First-principles data

At the LAK on r2SCAN geometries level, Sc-doped GaP (F-43m, 7.7×10²⁰ cm⁻³, 3.12% of Ga sites substituted) (periodic dopants in charge state q = 0, undoped lattice parameters from r2SCAN, w/o SOC) (remark: not checked against measurements) shows an energy shift on doping of the lowest component of the split conduction band minimum of -0.180 eV, a spectral weight of the lowest level of the split conduction band edge of 59 %, a shift of the second-lowest split CBM level upon doping of 0.081 eV, an unfolded spectral weight of the second-lowest component of the split conduction band minimum of 21 %, an energy shift upon doping of the third-lowest level of the split conduction band minimum of 0.451 eV and a spectral weight of the third-lowest level into which the conduction band edge splits of 9 %.